We ran B2GP-PLYP-D3(BJ)//ωB97X-D3(BJ) on the gas-phase dissociative electron attachment e⁻ + WOCl4(PMe3) → WOCl3(PMe3) + Cl⁻ (remark: not checked against measurements) and found that its thermochemical threshold at 0 K is -1.12 eV.
We ran r²SCAN-D4//ωB97X-D3(BJ) on the gas-phase dissociative electron attachment e⁻ + SnCl(NMe2)2 → SnCl(NMe2)⁻ + NMe2 (remark: not checked against measurements) and found that its thermochemical threshold at 0 K is -0.16 eV.
When dissociative electron ionization of gaseous Ni(allyl) to Ni⁺, an allyl radical and 2 electrons is calculated with PBE0-D3(BJ)//ωB97X-D3(BJ) (remark: not checked against measurements), the thermochemical threshold at 0 K is 9.67 eV.
When the gas-phase ion-pair formation e⁻ + SiMe2(OMe)2 → SiMe2(OMe)⁺ + OCH3⁻ + e⁻ is calculated with r²SCAN-D4//ωB97X-D3(BJ) (remark: not checked against measurements), the thermochemical threshold at 0 K is 9.53 eV.
When the gas-phase dissociative electron attachment e⁻ + SiMe3(SH) → SiMe3⁻ + SH is calculated with r²SCAN-D4//ωB97X-D3(BJ) (remark: not checked against measurements), the thermochemical threshold at 0 K is 3.19 eV.
When the F-loss channel forming InFBr⁻ in DEA to gaseous InF2Br is calculated with ωB97M-V//ωB97X-D3(BJ) (remark: not checked against measurements), the thermochemical threshold at 0 K is 1.18 eV.
When the gas-phase dissociative electron attachment e⁻ + SeH(OtBu) → Se(OtBu)⁻ + H is calculated with CCSD(T)//ωB97X-D3(BJ) (remark: not checked against measurements), the thermochemical threshold at 0 K is 1.11 eV.
We ran B2GP-PLYP-D3(BJ)//ωB97X-D3(BJ) on the gas-phase ion-pair formation e⁻ + Ir(thd) → Ir⁻ + thd⁺ (rearranged) + e⁻ (thd: 2,2,6,6-tetramethyl-3,5-heptanedionato) (remark: not checked against measurements) and found that its thermochemical threshold at 0 K is 7.95 eV.